SnSi5C6 in #156, +1.5% uniaxial strain along [11-20] by DFT (LDA) → strain averaged over the two transverse directions -0.251 %
CdHgTe2 in #160, +3% uniaxial strain along [0001] by DFT-PBEsol → strain averaged over the two transverse directions -0.831 %
Pb3HgMgTe5 in #160, +1.6% uniaxial strain along [0001] by DFT-PBE → strain averaged over the two transverse directions -0.539 %
GdCuSn in #186, +1% uniaxial strain along [1-100] by DFT-PBE → strain averaged over the two transverse directions -0.277 %
Cu2MnGaSe4 in #82, +1% uniaxial strain along [001] by DFT-PBEsol → strain averaged over the two transverse directions -0.421 %
paraelectric lithium niobate, +1% uniaxial strain along [1-100] by DFT-PBEsol → strain averaged over the two transverse directions -0.244 %
tetragonal bismuth chloride oxide in #129, +4.5% uniaxial strain along [110] by PBE+D3(BJ) → strain averaged over the two transverse directions -1.498 %
lithium metathioborate in #156, -2% uniaxial strain along [0001] by DFT (LDA) → strain averaged over the two transverse directions 0.283 %
Ba2ZrSnO6 in #123, +2% uniaxial strain along [110] by DFT-PBEsol → strain averaged over the two transverse directions -0.442 %
NbMoS3Se in #156, -1% uniaxial strain along [1-100] by PBE+D3(BJ) → strain averaged over the two transverse directions 0.202 %
InGaP2 in #156, -1% uniaxial strain along [1-100] by DFT-PBE → strain averaged over the two transverse directions 0.242 %
Na2PO8Cl in #143, +1.5% uniaxial strain along [0001] by DFT-PBEsol → strain averaged over the two transverse directions -0.933 %
CdGeS2 in #140, +2.25% uniaxial strain along [001] by PBE+D3(BJ) → strain averaged over the two transverse directions -0.595 %
TaNiAl2 in #119, -3% uniaxial strain along [001] by DFT-PBE → strain averaged over the two transverse directions 1.046 %
Hf2Ti3N5 in #139, +2.4% uniaxial strain along [001] by DFT-PBE → strain averaged over the two transverse directions -0.402 %
silver bismuthate in #148, +3.6% uniaxial strain along [0001] by DFT-r2SCAN → strain averaged over the two transverse directions -0.811 %